Calculated properties

BaV2O6·H2O [P212121] (on the r2SCAN structure) was studied in G0W0@r²SCAN, plus r²SCAN's shift by spin-orbit coupling, where its computed band gap equals 5.4 eV.